Calculated properties

At the hybrid DFT (HSE06) level, Tl<sub>3</sub>ClBr<sub>2</sub> in Immm shows a formation energy of -1.0 eV per atom.
At the DFT (r2SCAN) level, Rb<sub>4</sub>Cd<sub>4</sub>O<sub>2</sub>SeS<sub>3</sub> in P1 shows a formation energy of -1.2 eV per atom.
According to hybrid DFT (HSE06), RbNaZnS<sub>2</sub> in C2/c has a formation energy of -1.1 eV per atom.
According to DFT (r2SCAN), LiCuIn<sub>4</sub>AsPS<sub>4</sub> in Pmn2<sub>1</sub> has a formation energy of -0.7 eV per atom.
According to DFT (r2SCAN), Rb<sub>2</sub>LiTiCl<sub>6</sub> in P-3m1 has a formation energy of -2.1 eV per atom.
According to DFT-PBEsol, CdHg<sub>2</sub>SeTe<sub>2</sub> in Imm2 has a formation energy of -0.3 eV per atom.
At the PET-OMat-S (machine-learned potential) level, IrCo6 in P-6m2 shows a formation energy of 0.0 eV per atom.
At the hybrid DFT (HSE06) level, La<sub>2</sub>PtAs<sub>2</sub> in P6<sub>3</sub>/mmc (remark: doubtful: it includes the strain energy of another functional's geometry) shows a formation energy of -1.6 eV per atom.
At the DFT (r2SCAN) level, MgScPt in P-62m shows a formation energy of -1.0 eV per atom.
According to r2SCAN+D3(BJ)-ATM, SrIn<sub>2</sub>P<sub>2</sub> in R-3m has a formation energy of -0.8 eV per atom.
At the DFT (LDA) level, Ca<sub>3</sub>ZnAl<sub>3</sub>Sn<sub>2</sub> in P-62m (remark: doubtful: it includes the strain energy of another functional's geometry) shows a formation energy of -0.5 eV per atom.
At the DFT (r2SCAN) level, Au2GeBi2 in P-1 shows a formation energy of 0.1 eV per atom.
According to DFT-PBEsol, Zr<sub>2</sub>CoGe<sub>2</sub> in C2/m has a formation energy of -0.8 eV per atom.
At the vdW-DF-cx level, Y<sub>3</sub>AgAl<sub>3</sub>Ge<sub>2</sub> in P-62m (remark: doubtful: it includes the strain energy of another functional's geometry) shows a formation energy of -0.7 eV per atom.
At the hybrid DFT (HSE06) level, Sc<sub>4</sub>CS<sub>3</sub> in I4/mmm shows a formation energy of -1.8 eV per atom.
At the DFT-PBEsol level, CaCoMnGe2 in I-4m2 shows a formation energy of -0.4 eV per atom.
At the DFT (LDA) level, HfAgZn in P-6m2 (remark: doubtful: it includes the strain energy of another functional's geometry) shows a formation energy of -0.1 eV per atom.
At the BEEF-vdW level, Y3Sc2SiTe5 in C2/m (remark: doubtful: it includes the strain energy of another functional's geometry) shows a formation energy of -1.2 eV per atom.
According to BLYP, TiWB<sub>2</sub> in Pmc2<sub>1</sub> (remark: doubtful: it includes the strain energy of another functional's geometry) has a formation energy of -0.6 eV per atom.
At the DFT (r2SCAN) level, Zr<sub>2</sub>Ti<sub>2</sub>MoC<sub>4</sub> in Cm shows a formation energy of -0.8 eV per atom.
At the optPBE-vdW level, Au<sub>4</sub>Ag<sub>2</sub>Li<sub>3</sub> in C2/m (remark: doubtful: it includes the strain energy of another functional's geometry) shows a formation energy of -0.4 eV per atom.
At the DFT (LDA) level, LiAuC2 in P-6m2 (remark: doubtful: it includes the strain energy of another functional's geometry) shows a formation energy of 0.5 eV per atom.
According to DFT-PBEsol, In<sub>2</sub>AlSb<sub>3</sub> in Pmmn has a formation energy of 0.0 eV per atom.
According to DFT (r2SCAN), Ir2BiSbSe2 in P21 has a formation energy of -0.4 eV per atom.
At the DFT-PBEsol level, Ba6Mg6In4GaGe in P-62m shows a formation energy of -0.3 eV per atom.
According to hybrid DFT (HSE06), NiAlP in F-43m (remark: doubtful: it includes the strain energy of another functional's geometry) has a formation energy of -0.6 eV per atom.
According to DFT-PBEsol, Cd<sub>2</sub>Mg<sub>3</sub>ZnO<sub>6</sub> in Cm has a formation energy of -1.9 eV per atom.
According to AM05, Ta<sub>6</sub>FeAlGa in P-6 (remark: doubtful: it includes the strain energy of another functional's geometry) has a formation energy of -0.2 eV per atom.
According to TM, Y5RhPd4 in P4/mmm (remark: doubtful: it includes the strain energy of another functional's geometry) has a formation energy of -0.8 eV per atom.
At the optB88-vdW level, CaIrZn<sub>2</sub> in Cmcm (remark: doubtful: it includes the strain energy of another functional's geometry) shows a formation energy of -0.4 eV per atom.
According to DFT (LDA), Li<sub>2</sub>Y<sub>2</sub>IBr<sub>7</sub> in Cm (remark: doubtful: it includes the strain energy of another functional's geometry) has a formation energy of -2.1 eV per atom.
At the PET-MAD-S 1.6 (machine-learned potential) level, InGa<sub>4</sub>P<sub>4</sub>As in Cm shows a formation energy of -0.5 eV per atom.